First-principles data

compound; symmetry; case; functional; remark; result
GeNiSi; Pnma; -; r2SCAN; -; cell volume per atom 14.1 Å^3/atom
cubic CoW; Pm-3m; with the lattice vectors of CoFe; r2SCAN; -; "near-Fermi-level density of states (DOS, window half-width ≈ 0.2 eV) 0.693 states/eV per atom; mean carrier speed at the Fermi energy 5.584 10⁵ m/s; degree of spin polarisation around EF 13.91 %; largest local magnetic moment (spin contribution) 1.643 Bohr magnetons"
trigonal InGaS2; P3m1; with the lattice vectors of InGaSe2; r2SCAN; -; hole effective mass (harmonic mean over directions) 0.749 m0
ZrCo5NiGe6; Cmm2; +2% biaxial strain in the (010) plane, other dimensions held; r2SCAN; doubtful: two programs disagree under PBEsol; E(ε) − E(0) 14.91 meV per atom